[transition-state theory on rev-vdW-DF2//r²SCAN+rVV10] bare Cu(111), bis(ethylcyclopentadienyl)ruthenium adsorbed on a full inhibitor layer of 2,2,6,6-tetramethyl-3,5-heptanedione (enol) (bound by Hthd → C11H19O2* + ½ H2; 1.3 per nm²), 1.48 nm² cell, gas at 10 Pa (remark: not checked against measurements; the inhibitors move aside, over an unknown barrier; with estimated vibrations): log10 θ_mol,eq (fractional, non-reactive) at 250 °C = -8.9
[transition-state theory on rev-vdW-DF2//r²SCAN+rVV10] clean ruthenium (0001) surface, HfI4 adsorbed on a full inhibitor layer of pyridine (bound by pyridine → pyridine*; 2.5 per nm²), 10 Pa gas pressure, 1.57 nm² cell (remark: not checked against measurements; with estimated vibrations): log10 θ_mol,eq (fractional, non-reactive) at 250 °C = -9.3
[transition-state theory on optB88-vdW//r²SCAN+rVV10] a-SiO2 with a surface OH coverage of 4.1 per nm², pyridine adsorbed, 10 Pa gas pressure, 1.45 nm² cell (remark: not checked against measurements; one patch of a glass that a learned potential made; the slab has a lower form): log10 θ_mol,eq (fractional, non-reactive) at 250 °C = -0.6
[transition-state theory on r²SCAN+rVV10] amorphous Al2O3 with 7.2 OH per nm², H2 adsorbed on a full inhibitor layer of acetic acid (bound by AcOH + OH* → C2H3O2* + H2O; 5.4 per nm²), 1.11 nm² cell, gas at 10 Pa (remark: this method missed its lab check on layers' densities and losses; one patch of a glass that a learned potential made; the reference surface relaxed to a lower form; the slab has a lower form): log10 θ_mol,eq (fractional, non-reactive) at 250 °C = -7.8
[transition-state theory on r²SCAN+rVV10] clean molybdenum (110) surface, trimethylgallium adsorbed on a full inhibitor layer of butanethiol (bound by BuSH → C4H9S* + ½ H2; 5.9 per nm²), 10 Pa gas pressure, 1.54 nm² cell (remark: not checked against measurements; with estimated vibrations): log10 θ_mol,eq (fractional, non-reactive) at 250 °C = -8.9
[transition-state theory on HSE06-D3(BJ)//r²SCAN+rVV10] a-TiO2 with a surface OH coverage of 4.1 per nm², tricarbonyl(trimethylenemethane)ruthenium adsorbed on a full inhibitor layer of trimethoxy(propyl)silane (bound by Si(nPr)(OMe)3 + H* → SiC5H13O2* + CH4O; 2.0 per nm²), less one molecule per cell,, 10 Pa gas pressure, 1.46 nm² cell (remark: not checked against measurements; one patch of a glass that a learned potential made; with estimated vibrations): log10 θ_mol,eq (fractional, non-reactive) at 250 °C = -5.6
[transition-state theory on rev-vdW-DF2//r²SCAN+rVV10] amorphous Si3N4 with surface densities of 4.3 NH2 and 4.3 NH per nm², WF6 adsorbed, 10 Pa gas pressure, 1.16 nm² cell (remark: not checked against measurements; one patch of a glass that a learned potential made; the adsorbed molecule has a nearly broken bond; the slab has a lower form): log10 θ_mol,eq (fractional, non-reactive) at 250 °C = -6.0
[transition-state theory on HSE06-D3(BJ)//r²SCAN+rVV10] bare amorphous HfO2, MoO2Cl2 adsorbed on a full inhibitor layer of butanethiol (bound by BuSH → C4H9S* + H*; 0.8 per nm²), 1.19 nm² cell, gas at 10 Pa (remark: not checked against measurements; one patch of a glass that a learned potential made; with estimated vibrations): log10 θ_mol,eq (fractional, non-reactive) at 400 °C = 0.0
[transition-state theory on rev-vdW-DF2//r²SCAN+rVV10] Si(100)-(2×1), with one H on each dimer atom, SiCl4 adsorbed, 1.18 nm² cell, gas at 10 Pa (remark: not checked against measurements): log10 θ_mol,eq (fractional, non-reactive) at 250 °C = -9.6
[transition-state theory on optB88-vdW//r²SCAN+rVV10] clean (100) surface of TiN, MoO2Cl2 adsorbed on a full inhibitor layer of ethanol (bound by EtOH → C2H5O* + ½ H2; 6.7 per nm²), 10 Pa gas pressure, 1.78 nm² cell (remark: not checked against measurements; its electronic state is in doubt; the adsorbed precursor is ionized, so this holds only at about one per cell; with estimated vibrations): log10 θ_mol,eq (fractional, non-reactive) at 400 °C = -7.8
[transition-state theory on r²SCAN+rVV10] clean tungsten (110) surface, methanethiol adsorbed, 10 Pa gas pressure, 1.13 nm² cell: log10 θ_mol,eq (fractional, non-reactive) at 250 °C = 0.0
[transition-state theory on optB88-vdW//r²SCAN+rVV10] clean platinum (111) surface, HfCl4 adsorbed on a full inhibitor layer of trimethoxy(propyl)silane (bound by Si(nPr)(OMe)3 → SiC6H15O3* + ½ H2; 1.8 per nm²), less one molecule per cell,, 10 Pa gas pressure, 1.67 nm² cell (remark: not checked against measurements; with estimated vibrations): log10 θ_mol,eq (fractional, non-reactive) at 250 °C = 0.0